Computed values

| Formula | Symmetry | Theory | Bulk modulus [GPa] |
|---|---|---|---|
| Ti$_2$TaSi$_2$ | P4/mbm | r²SCAN | 175 |
| AgTa$_2$S$_4$ | P6$_3$/mmc | r²SCAN+rVV10 | 83 |
| La$_3$Ga$_3$Mo$_2$O$_{12}$ | P1 | r²SCAN | 110 |
| Zr2FeSi2 | C2/m | r²SCAN | 146 |
| Ni2Co3Te8 | P-3m1 | r²SCAN | 68 |
| ZnSc$_3$GaAl$_2$O$_{10}$ | C2/c | r²SCAN | 174 |
| LiBi4S7 | P-3m1 | r²SCAN+rVV10 | 36 |
| IrP3O9 | Cc | r²SCAN | 66 |